DFT results

At the r2SCAN with spin–orbit coupling level, tetragonal Co1 Mn3 Ti4 in P4/mmm shows a Co orbital moment for magnetization along the c axis of 0.031 μ_B and a m_orb(Co) for M ∥ a of 0.029 μ_B.

At the r2SCAN+rVV10 level, C7H5Cl3O in P21/c shows an electron effective mass along b of 4.0 m_0, an electron effective mass at 3° from the a axis of 6.4 m_0 and a me* (3° from c*) of 25 m_0.

According to r2SCAN meta-GGA, monoclinic Bi1 Gd1 O3 in Cm has a slope of ln(magnetic moment) vs. ln(volume) of 0.01 and a bulk modulus under hydrostatic loading of 59.7 GPa.

According to r2SCAN+rVV10 shifted to the HSE06 gap, K2CeS3 in C2/m has an index of refraction at 589 nm for light polarized perpendicular to the ab-plane of 2.32, a refractive index nb at 589 nm of 2.63 and a n (E ∥ a, λ = 589 nm) of 2.65.